Computed values

formula & system & theory & remark & Ge 2p core-level shift in the initial-state approximation, relative to the average for atoms inside the Si$_{0.75}$Ge$_{0.25}$ in the absence of the defect [eV] & core-hole relaxation part of the Ge 2p chemical shift with respect to the mean line inside the defect-free Si$_{0.75}$Ge$_{0.25}$ [eV] \\
\hline
Si$_{0.75}$Ge$_{0.25}$(001)/SiO$_{2}$ heterostructure with the Si$_{0.75}$Ge$_{0.25}$ epitaxially strained to Si & Ge atom (bonded to 4 Si at 2.39 to 2.54 Å; 2.3 Å from the defect's centre; 0.5 Å into the Si0.75Ge0.25 from the interface) at a Ge vacancy (charge -1; spin moment 1 μB; 2.1 Å into the Si0.75Ge0.25 from the interface) in a stack & PBEsol ΔSCF on HSE06 geometries & atoms' shifts narrowly missed their lab check; one small model of the interface; the alloy is an ordered stand-in & -0.55 & 0.14 \\